First-principles data

Crystal  Symmetry  Case  Functional  Remark  Result
ordered Ge₁.₅Si₁.₅N₄  C2  +2% isotropic strain within the (010) plane  LDA  doubtful  hole mass (harmonic mean over directions) 1.429 m_e
ordered HfS₀.₅Se₁.₅  -  atomically thin sheet  HSE03  -  electron affinity 4.96 eV
dibismuth tritelluride  -  atomically thin sheet  PBEsol  -  mean distance to the nearest neighbour 2.976 Å; height between the outermost atoms 6.553 Å; lattice constant a 4.339 Å; lattice constant b 10.73 Å; mean distance from the Bi site to its first shell of neighbours 3.122 Å
ordered W₀.₅Mo₀.₅Te₂  Cm  at 3 GPa  HSE06@PBE  -  theoretical smallest direct gap 1.341 eV